Compound; Space group; Method; Result
Cs3SrMn2Br9; P-3m1, #164; DFT-HSE06; theoretical least direct gap 4.93 eV
FeTi5N6; C2/m, #12; DFT-r2SCAN; "elastic constant (C11) 525 GPa; elastic constant (C12) 157 GPa; elastic constant (C13) 170 GPa; elastic constant (C22) 533 GPa; elastic constant (C23) 168 GPa; elastic constant (C33) 513 GPa"
C8H8CuN6O4; P2_1/c, #14; r2SCAN+rVV10; "mean Bader basin volume (Cu) 10.0 Å³; mean Bader basin volume (C) 8.0 Å³; mean Bader basin volume (O) 14.1 Å³; mean Bader basin volume (N) 14.9 Å³; mean Bader basin volume (H) 5.4 Å³"
Y3Cu2In9; Immm, #71; DFT-r2SCAN; "shear modulus 31.8 GPa; Young's modulus 82.4 GPa; Poisson ratio 0.29; density 7.33 g/cm³; hydrostatic bulk modulus 66.4 GPa; universal anisotropy index 0.30"